First-principles data

When the gas-phase ligand exchange TaH3Cp2 + Al(CH3)3 → TaH3(CH3)Cp + Al(CH3)2Cp is calculated with ωB97M-V//ωB97X-D3(BJ) (remark: not checked against measurements; the saddle lies below the separated products), the singlet TS enthalpy relative to isolated reactants (T = 298 K) is 154.6 kJ mol⁻¹.
When the homogeneous gas-phase addition reaction Mo((CH3)3CN)2(N(CH3)2)2 + N2H4 → Mo((CH3)3CNH)((CH3)3CN)(N(CH3)2)2(NH2NH) is calculated with r2SCAN-D4//ωB97X-D3(BJ) (remark: not checked against measurements), the singlet TS enthalpy relative to isolated reactants (T = 298 K) is 77.9 kJ mol⁻¹.
When the gas-phase abstraction Sc(acac)3 + H → Sc(CH3C(O)CHC(CH2)O)(acac)2 + H2 (acac: acetylacetonate) is calculated with PBE0-D3(BJ)//ωB97X-D3(BJ) (remark: the same calculation in ωB97M-V missed its lab check on activation energies), the enthalpy of activation at 298 K (doublet pathway, from separated reactants) is 14.5 kJ mol⁻¹.
We ran r2SCAN-D4//ωB97X-D3(BJ) on the protolytic elimination of CH4 from W(CH3)6 + HCOOH to form W(HCOO)(CH3)5 in the gas phase (remark: the same calculation in ωB97M-V missed its lab check on activation energies) and found that its singlet TS enthalpy relative to isolated reactants (T = 298 K) is -2.1 kJ mol⁻¹.